Simulation summary

Within r2SCAN, V$_{8}$CuO$_{20}$(001) surface in #10 is found to have a surface energy γ of 0.21 J/m^2. Within r2SCAN, Be$_{4}$BP in #141 is found to have a crystallographic density D$_{x}$ of 2.24 g cm⁻³, a formation energy ΔE$_{cp}$ relative to the most competing phases of 38 meV per atom and a cohesive energy (E$_{coh}$) of 4.27 eV atom⁻¹. WFeBa$_{3}$N$_{5}$ in #36 was studied in r2SCAN, where its atomic volume equals 18.8 Å3/atom. Within r2SCAN, Ir$_{2}$Ag$_{2}$O$_{5}$ in #25 is found to have a crystallographic density D$_{x}$ of 10.39 g cm⁻³, a formation energy ΔE$_{cp}$ relative to the most competing phases of 27 meV per atom, a cohesive energy (E$_{coh}$) of 4.45 eV atom⁻¹ and a density of states at the Fermi energy of 0.41 per eV per atom. Ba$_{4}$SiP$_{4}$ in #218 was studied in an optimally tuned hybrid (PBE-based, with a spin-orbit correction), where its computed energy difference ΔE$_{g}$ between the smallest direct and fundamental band gaps using the optimally tuned (OT) hybrid equals 0.00 eV. Within r2SCAN+U+rVV10, Sn$_{2}$Zn$_{2}$O$_{5}$ in #63 (non-spin-polarized) is found to have an atomic volume of 12.8 Å3/atom. Within r2SCAN, IrY$_{2}$O$_{5}$ in #115 is found to have a crystallographic density D$_{x}$ of 7.24 g cm⁻³, a formation energy ΔE$_{cp}$ relative to the most competing phases of 89 meV per atom, a cohesive energy (E$_{coh}$) of 6.40 eV atom⁻¹ and a density of states at the Fermi energy of 0.18 per eV per atom. SnMg$_{2}$PBr$_{3}$ in #164 was studied in r2SCAN+rVV10, where its magnetic moment per atom equals 0.00 μB per atom. IrTiInO$_{5}$ in #156 was studied in r2SCAN+U, where its computed E$_{gap}$ equals 0.00 eV. Na9Li4Fe3Zr3Ti5O27 in P3 was studied in r2SCAN, where its incompressibility equals 105 GPa. NbLa$_{2}$O$_{5}$ in #8 was studied in r2SCAN, where its computed smallest direct band-gap energy E$_{g}$,dir equals 0.97 eV. V$_{8}$Fe$_{13}$O$_{32}$ in #12 was studied in r2SCAN, where its magnetic moment per atom equals 0.07 μB per atom. Within HSE06, VGaO$_{3}$ in #194 is found to have a maximum local magnetic moment of 1.62 μB, a saturation magnetization of 0.45 T and a min(E$_{non}$-FM) − E$_{FM}$ of 0.0 meV per magnetic atom. Within r2SCAN+rVV10, AlGaNi$_{2}$S$_{5}$ in #164 (remark: the magnetic order is undecided) is found to have a maximum local magnetic moment of 1.42 μB and a saturation magnetization of 0.14 T. As measured, GaPO4 (trigonal, P3121) has a density of 3.567 g/cm³. Within r2SCAN, GaPO$_{4}$ in #215 is found to have a crystallographic density D$_{x}$ of 4.64 g cm⁻³, a formation energy ΔE$_{cp}$ relative to the most competing phases of 257 meV per atom and a cohesive energy (E$_{coh}$) of 4.99 eV atom⁻¹. Within r2SCAN, Ba1 Co1 Te3 in #194 is found to have a magnetic moment per atom of 0.00 μB per atom. Within r2SCAN, AlFeCoLi$_{2}$S$_{5}$ in #1 (remark: the magnetic order is undecided) is found to have a maximum local magnetic moment of 3.54 μB, a saturation magnetization of 0.12 T and a min(E$_{non}$-FM) − E$_{FM}$ of -173 meV per magnetic atom. PbRbCl$_{3}$ in #194 was studied in r2SCAN+rVV10, where its incompressibility equals 20 GPa. Within HSE06, CrRh3O6 in P21/c is found to have a maximum local magnetic moment of 2.44 μB, a saturation magnetization of 0.00 T and a min(E$_{non}$-FM) − E$_{FM}$ of -6 meV per magnetic atom. Within r2SCAN, Zn$_{4}$IrC$_{3}$ in #1 is found to have an atomic volume of 12.7 Å3/atom. Within r2SCAN+rVV10, PtCuSe$_{2}$ in #11 is found to have a magnetic moment per atom of 0.00 μB per atom. In the lab, SiO2 (alpha quartz, P3121) shows a formation enthalpy of -910.94 kJ/mol. SiO$_{2}$ in #194 was studied in r2SCAN+rVV10, where its formation energy per atom equals -2.42 eV atom⁻¹. CuHg(SeO3)2 in P21/c was studied in r2SCAN, where its shear modulus μ equals 14 GPa and its Young modulus equals 37 GPa. Be2InSi2N5 in Pna21 was studied in r2SCAN, where its magnetic moment per atom equals 0.00 μB per atom.